Calculated properties

PBEsol+D3(BJ) gives Ba4ZnCdAs2Sb2 (space group Cm) a calculated band gap of 0.19 eV.

r²SCANh predicts that ZnGeSbAs (space group I212121) has an energy of mixing from ZnGeAs2 and ZnGeSb2 in the I-42d structure of 33.81 meV/atom.

DFT (PBEsol) predicts that Sc4GaC2Bi (space group P-6m2) has a calculated band gap of 0.00 eV.

DFT (PBEsol) predicts that TiNbC2 (space group P4/mmm) has a volume of 10.5 Å³/atom.

DFT (r2SCAN) gives Ta3Ti2WRu6 (space group Imm2) a mean distance from Ti to its 8 nearest neighbours of 2.680 Å.

hybrid DFT (HSE06) predicts that the (100) surface of Rh2Pt (space group I4/mmm) (d_slab = 5.4 Å) (remark: doubtful: it includes the strain energy of another functional's geometry) has a surface energy of 2.48 J/m2.

r²SCAN+D3(BJ) gives a bromine-for-selenium substitution (Br_{Se}) (site 1 of 6) in TaWSSe3 (space group Cm) (on 1 of 12 sublattice sites) a substitution energy of -0.59 eV.

DFT (r2SCAN) predicts that the (100) surface of FeCuAl (space group P4/nmm) (d_slab = 7.3 Å) has a mean distance to the nearest neighbour of 2.452 Å, a distance between the film's outermost nuclei of 5.939 Å and a shortest distance between two atoms of 2.388 Å.

DFT (r2SCAN) gives a tellurium-for-bismuth substitution (Te_{Bi}) (site 1 of 2) in NaScBi2O6 (space group R3) (25% Te doping) a lattice constant a of 5.569 Å, a lattice constant c of 15.80 Å, a mean distance from the doped site to its 6 nearest neighbours of 1.954 Å and a change in volume per atom of 0.832 %.

DFT (PBEsol) predicts that an iridium-for-silicon substitution (Ir_{Si}) in hexagonal YSi2 (6.25% Ir doping) has a density of states within about 0.4 eV of the Fermi level of 0.407 states/eV per atom.

PET-OMat-S (machine-learned potential) predicts that an indium-for-chromium substitution (In_{Cr}) in Z-phase NbCrN (on 1 of 8 sublattice sites) has a substitution energy of 2.05 eV.

DFT (r2SCAN) predicts that Ge substituting for Sn (site 2 of 2) in NbPd12Sn3 (space group P4/mmm) (1 in 6) has a lattice constant a of 3.972 Å, a lattice constant c of 15.91 Å, a mean distance from the doped site to its 12 nearest neighbours of 2.810 Å and a change in volume per atom of -0.863 %.

PET-MAD-S 1.6+D3(BJ) (machine-learned potential) gives the (11-20) surface of Mg2STe (space group R3m) (d_slab = 10.6 Å) a surface energy of 0.49 J/m2.

PET-OMat-S (machine-learned potential) gives Ir2Co3 (space group I4/mmm) a volume of 12.5 Å³/atom.

DFT (PBEsol) predicts that a neutral missing calcium atom (V_{Ca}) (14-fold site) in Ca2Ir2GeSi (space group P4mm) (periodic cell with 24 atoms) has a density of states within about 0.4 eV of the Fermi level of 0.462 states/eV per atom.

DFT (PBEsol) gives HfFeRhAl (space group F-43m) a lowest optical phonon at the zone centre (negative if imaginary) of 197.1 cm⁻¹.

AM05 gives a sheet of PtSSe (remark: doubtful) an ionization energy of 6.26 eV.

DFT (PBEsol) predicts that YCd7Se8 (space group P4/mmm) (widely separated impurity pair) has a density of states within about 0.4 eV of the Fermi level of 0.122 states/eV per atom.

DFT (PBEsol) predicts that YS2 (space group P21/c) has a lowest optical phonon at the zone centre (negative if imaginary) of 90.64 cm⁻¹.

DFT (r2SCAN) predicts that a gallium-for-boron substitution (Ga_{B}) in Cr2B (space group I4/mcm) (on 1 of 8 sublattice sites) has a density of states within about 0.4 eV of the Fermi level of 0.798 states/eV per atom.

DFT (LDA) gives a neutral missing gallium atom (V_{Ga}) (site 1 of 4) in Ga2AlN3 (space group Pm) (periodic cell with 48 atoms) a net spin moment of the cell of 3 μB and a largest spin moment on one atom of 0.718 μB.

hybrid DFT (HSE06) gives C substituting for N (next to 4 Al) in Sc2Al3N5 (space group Imm2) (1 in 25) a calculated gap between filled and empty levels of 1.666 eV, a net spin moment of the cell of 1 μB and a largest spin moment on one atom of 0.321 μB.

vdW-DF-cx gives In substituting for Ca in rock-salt CaO (space group Fm-3m) (1 in 27) a calculated widest gap near the Fermi level of 2.503 eV and a calculated gap between filled and empty levels of 0.145 eV. Experiment gives undoped CaO (Fm-3m) a band gap of 6.9 eV (direct, from optical data).

hybrid DFT (HSE06) gives the (110) surface of Ru2NiAl2 (space group I4mm) (6.2 Å film) a work function of 4.90 eV.

r²SCAN+D3(BJ) predicts that KAuC2 (space group P42/mmc) has a calculated band gap of 2.39 eV.

DFT (PBEsol) predicts that Pt substituting for Fe in FeIr7 (space group I4/mmm) (1 in 4) has a substitution energy of 0.66 eV.

SOGGA gives a neutral missing aluminum atom (V_{Al}) (site 2 of 3) in TiRh4Al3 (space group P4/mmm) (periodic cell with 32 atoms) a density of states within about 0.4 eV of the Fermi level of 0.387 states/eV per atom.

DFT (r2SCAN) gives Pd2Ga3 (space group C2/m) a lattice constant a of 7.366 Å, a lattice constant b of 4.257 Å, a lattice constant c of 5.180 Å, a density of 8.629 g/cm³, a mean distance to the nearest neighbour of 2.534 Å and a mean distance from Ga to its 6 nearest neighbours of 2.646 Å.

DFT (r2SCAN) gives a copper-for-zinc substitution (Cu_{Zn}) in ScAuZnIn (space group F-43m) (on 1 of 8 sublattice sites) a substitution energy of -0.15 eV.

DFT (r2SCAN) predicts that Ti substituting for Ta in TaW4Mo (space group P21/m) (1 in 4) has a density of states within about 0.4 eV of the Fermi level of 0.402 states/eV per atom.

DFT (LDA) gives NaLi7O8 (space group Imm2) (remark: doubtful: it includes the strain energy of another functional's geometry) an energy of mixing from LiO and NaO in the P42/mnm structure of 10.61 meV/atom.

SevenNet-0 (machine-learned potential) gives GdPd2Si2 (space group Fmmm) a shear modulus (Hill average) of 38.73 GPa, a Young's modulus (Hill average) of 105.3 GPa, a Poisson's ratio (Hill average) of 0.359, a longitudinal speed of sound in a polycrystal of 4.660 km/s, a transverse speed of sound in a polycrystal of 2.185 km/s and an elastic Debye temperature of 282.3 K.